First-principles data

Task: estimate the r2SCAN+rVV10 result for rhombohedral Ag₂Bi₄Te₇ (R-3m).
Answer: crystal density 7.86 g/cm³, decomposition energy ΔEd (compound minus competing phases) 31 meV/atom and E_coh 2.79 eV per atom

Q: What does r2SCAN give for orthorhombic Dy₃HfN₄ (Cmmm)?
A: The bulk elastic modulus is 203 GPa.

Q: What does RPBE give for the hexagonal CaRh₆Si₃As (10-11) surface (P-6m2) (remark: on the CaRh side of (10−11), nearest to Rh)?
A: The activation barrier Ea for dissociating gaseous H₂ on the surface, calculated with the RPBE functional is 0.02 eV and the ETS for H₂ dissociation in RPBE is 0.02 eV.

Task: estimate the r2SCAN result for Cd in dilute solid solution in monoclinic Hf₃TiN (C2/m).
Answer: E_sol(Cd) 1.03 eV, ΔH_sol(Cd) at saturation 1.26 eV and volume change per Cd solute atom -1.4 Å3